First-principles data

Calculations on NbSi$_2$ in P6$_2$22, No. 180 (0.2 at.% excess Si) with PBEsol + transition-state theory with r²SCAN vibrations (remark: the same calculation in r2SCAN missed its lab check on diffusion in compounds; a lower path may exist) yield an E$_a$ of Nb net-transport diffusivity (not tracer) at 300 °C, ∥ c of 4.23 eV, a log10 of the mass-transport (non-tracer) diffusion coefficient of Nb along the c axis in cm²/s at 100 °C of -61.2, a log10 of the mass-transport (non-tracer) diffusion coefficient of Nb along the c axis in cm²/s at 300 °C of -41.3 and a log10 of the mass-transport (non-tracer) diffusion coefficient of Nb along the c axis in cm²/s at 400 °C of -35.7.